With r2SCAN meta-GGA, we obtain for ErPS4 (I41/acd) a formation energy of -1.20 eV/atom.

With r2SCAN+U, we obtain for FeP2O7 (P2_1) a formation energy of -2.06 eV/atom.

Calculations on cubic Cs2AgFeCl6 with r2SCAN+U+rVV10 yield a formation energy of -1.56 eV/atom.

With r2SCAN meta-GGA, we obtain for TiNbIn2 (P4/mmm) a formation energy of -0.17 eV/atom.

With r2SCAN+rVV10, we obtain for La8Sb4AsSe3 (R-3m) a formation energy of -1.85 eV/atom.

With r2SCAN meta-GGA, we obtain for CuInGa (F-43m) a formation energy of -0.05 eV/atom.

With r2SCAN meta-GGA, we obtain for Mg4Au2Ga (R-3m) a formation energy of -0.42 eV/atom.

With r2SCAN+rVV10, we obtain for Cs4Na2BiSb (P-6m2) a formation energy of -0.55 eV/atom.

With r2SCAN+U+rVV10, we obtain for MnH2P3O10·2H2O (P2/c) a formation energy of -1.83 eV/atom.

Calculations on La3Ni8Sn (R3m) with r2SCAN meta-GGA yield a formation energy of -0.25 eV/atom.

With r2SCAN meta-GGA, we obtain for La2RuRh3Sb4 (P-4m2) a formation energy of -0.87 eV/atom.

Calculations on CoPtSe4 (P2/m) with r2SCAN+rVV10 yield a formation energy of -0.38 eV/atom.